DFT results

compound	case	method	breaking N–N bond length in the transition state [Å]	magnitude of the imaginary vibrational wavenumber at the saddle point, slab kept rigid [cm-1]	net QTAIM charge on the adsorbate in the transition state [e]	ZPE(TS) − ZPE(reactant state) [eV]
surface reaction NH2NH_ads → NH2_ads + NH_ads over Ir(100)	-	rev-vdW-DF2	1.95	336	-0.40	-0.10
surface reaction (CH3)2NNH2_ads → N(CH3)2_ads + NH2_ads on Ru(0001) with an O precoverage of 9.8 × 10¹⁴ atoms/cm²	slab cell with a surface area of 1.02 nm²	rev-vdW-DF2	2.29	137	-0.06	-0.15